A surface Ti atom (bonded to 5 N, and to Cl of the adsorbate; 0.1 Å below the adsorbate-free surface's top heavy atom; one of 2 alike) beside intact adsorbed HfCp2Cl2 on bare TiN(100) (coverage 0.86 per nm²) was studied in r²SCAN+rVV10, where its shortest Ti-N bond distance equals 2.06 Å, its longest Ti–N bond equals 2.13 Å and its surface–adsorbate Ti–Cl bond length equals 2.68 Å. Al(acac)3(s) (molecular crystal, space group P21/c, 12 formula units per primitive cell) was studied in r²SCAN+rVV10//rev-vdW-DF2 (remark: the same calculation in rev-vdW-DF2 missed its lab check on differences between like compounds), where its energy of sublimation in the static-lattice approximation equals 148.2 kJ/mol and its enthalpy of sublimation at 298 K, estimated as the static sublimation energy minus 2RT equals 143.2 kJ/mol.